Computed values

With LAK on r2SCAN geometries, we obtain for ZnO (P63mc) with Re on 2.78% of the Zn sites (1.2×10²¹ cm⁻³) (periodic array of neutral dopants, at the undoped r2SCAN lattice, site symmetry 1, no spin-orbit coupling) (remark: not checked against measurements; another form is close in energy, and other methods may prefer it) a calculated centre of the lowest majority-spin Re d defect level in the gap relative to the valence-band edge of 0.19 eV, a calculated bottom of the lowest majority-spin Re d level in the gap (above the valence band edge) of 0.17 eV, a calculated E<sub>top</sub> of the lowest majority-spin Re d gap level, E − E<sub>VBM</sub> of 0.20 eV, an occupancy of the lowest-lying majority-spin Re d gap state of 100 % and a share on Re of the lowest majority-spin Re d level in the gap of 59 %.